Computed values

Formula & Symmetry & System & measured & Theory & Remark & Result \\
\hline
B1 PbS & - & - & density = 7500 kg/m³ (cubic, 299 K), cohesive energy = 574.2 kJ/mol (298.15 K, atomisation enthalpy at 298 K) & r2SCAN & - & crystal density 7.45 g/cm³; formation energy ΔE$_{cp}$ relative to the most competing phases -367 meV per atom; E$_{coh}$ 3.55 eV atom⁻¹ \\
FeSi$_{2}$ & Cmce, orthorhombic & (211) surface plane, no spin & - & r2SCAN & - & specific surface energy 2.2 J m-2 \\
CuLaBaTe$_{3}$ & Cmcm, orthorhombic & - & - & r2SCAN & - & crystal density 5.89 g/cm³; formation energy ΔE$_{cp}$ relative to the most competing phases -16 meV per atom; E$_{coh}$ 4.31 eV atom⁻¹ \\
Cr3Si-type HgZr$_{3}$ & - & - & - & r2SCAN & - & ΔE$_{f}$ -0.2 eV atom⁻¹ \\
CoSc$_{3}$Si$_{3}$ & C2/m, monoclinic & - & - & r2SCAN & the magnetic order is undecided & largest site-resolved magnetic moment 0.70 μB; volume magnetization μ$_{0M}$ 0.00 T; absolute spin polarisation at the Fermi level 0.00 %; E(lowest non-FM order) − E(FM) -2 meV per magnetic atom \\
Fe5Sn & Cmmm & - & - & r2SCAN+rVV10 & - & largest site-resolved magnetic moment 2.85 μB; volume magnetization μ$_{0M}$ 1.96 T; absolute spin polarisation at the Fermi level 42 %; E(lowest non-FM order) − E(FM) 102 meV per magnetic atom \\
Ta$_{3}$Te$_{2}$ & I4/mmm, tetragonal & - & - & r2SCAN+rVV10, quasi-harmonic to first order & - & thermodynamic Gruneisen parameter γ$_{th}$ at T = 300 K from the r2SCAN meta-GGA 0.82 \\
SnCdSbP & Cc, monoclinic & - & - & r2SCAN+rVV10 & - & lattice thermal conductivity κ$_{a}$ at 300 K from r2SCAN BTE calculations 6.21 W/m-K; lattice thermal conductivity along the b axis at 300 K (BTE, r2SCAN) 5.86 W/m-K; κ$_{L}$ along c at 300 K (r2SCAN-BTE) 6.12 W/m-K; phonon MFP at 50% of cumulative κ$_{L}$ at 300 K from the Boltzmann transport equation with r2SCAN 207.5 nm; isotopically pure average lattice thermal conductivity at 300 K (r2SCAN, BTE) 6.27 W/m-K; four-phonon contribution to the total scattering rate of heat-carrying phonons at 300 K (BTE, r2SCAN) 15.2 % \\
ordered Cd$_{0.5}$Zn$_{0.5}$Se$_{0.5}$S$_{0.5}$ & R3m, rhombohedral & - & - & derived from AMSET without the carriers' screening of phonons (r2SCAN's bands fitted to HSE06's, with spin-orbit coupling), and from the phonons' Boltzmann equation (r2SCAN+rVV10) & - & peak p-type ZT at 600 K with the lattice thermal conductivity scaled from 300 K 0.13 \\
BaLaCuO$_{5}$B & P4bm, tetragonal & (112) surface plane & - & r2SCAN & may be polar & specific surface energy 1.0 J m-2 \\
brüggenite (Ca(IO$_{3}$)$_{2}$·H$_{2}$O) & - & (100) surface plane & - & r2SCAN & - & specific surface energy 0.3 J m-2 \\
HfRb$_{2}$O$_{3}$ & Cmcm, orthorhombic & - & - & r2SCAN & - & bulk elastic modulus 52 GPa \\
BiLaBa$_{2}$O$_{6}$ & C2/m, monoclinic & - & - & HSE06 & - & net magnetic moment μ 0.0 Bohr magnetons per atom \\
Ir$_{2}$ThSi$_{2}$ & P4/nmm, tetragonal & - & - & Meep, on r2SCAN & - & wire-grid PER at 365 nm 29.9 dB; wire-grid transmittance T at λ = 365 nm 65 % \\
Nb$_{3}$ScC$_{4}$ & C2/m, monoclinic & - & - & r2SCAN & - & G 204 GPa; Young's modulus 492 GPa \\
VSnO$_{4}$ & C2/m, monoclinic & - & - & HSE06 & - & calculated lowest direct bandgap 2.27 eV \\
Sc5SiTe5 & C2/m & (010) surface & - & r2SCAN+rVV10 & - & work function Φ 4.1 eV \\
ordered Hg$_{0.5}$Zn$_{0.5}$Te$_{0.5}$S$_{0.5}$ & R3m, rhombohedral & - & - & r2SCAN & - & cell volume per atom 27 Å³ per atom \\
YPtBi & F-43m & - & - & r2SCAN+rVV10 & - & ΔE$_{f}$ -1.2 eV atom⁻¹ \\
ZnPdLaSi$_{2}$ & I$\bar{4}$m2, tetragonal & - & - & r2SCAN & - & λ$_{ep}$⟨(ħω)²⟩ in r²SCAN, including any correction for spin–orbit coupling 139 meV²; logarithmic moment ω$_{log}$ of the Eliashberg spectral function at the r2SCAN level, after any spin-orbit correction 16.3 meV; thermodynamic critical field H$_{c}$ at 0 K 0 mT \\
Sb4As2Se3 & C2/m & - & - & r2SCAN+rVV10 & - & calculated band gap 0.0 eV \\
Sr$_{2}$CoB$_{2}$O$_{6}$ & C2/m, monoclinic & - & - & r2SCAN & - & ΔE$_{f}$ -2.7 eV atom⁻¹ \\
Mg$_{2}$Cu$_{3}$O$_{5}$ & Cmmm, orthorhombic & - & - & r2SCAN+U & - & calculated lowest direct bandgap 1.69 eV \\
Tl$_{2}$Y$_{6}$N & Fm$\bar{3}$m, cubic & - & - & Eliashberg theory (on r2SCAN's linear response, with PBEsol's spin-orbit correction) & - & Sommerfeld constant from r2SCAN with any spin-orbit coupling correction included 18.75 mJ/(mol K²); superconducting transition temperature from anisotropic Eliashberg theory in r2SCAN, including any correction for spin-orbit coupling 0.4 K; electron-phonon coupling parameter λ$_{el}$-ph 0.41; r2SCAN superconducting transition temperature from isotropic Eliashberg theory including any spin-orbit correction 0.3 K; defect-free London length λ$_{L}$ calculated with r2SCAN, including the spin-orbit correction if any 98 nm; coherence length ξ of the defect-free superconductor from r2SCAN, with any correction for spin-orbit interaction 834 nm \\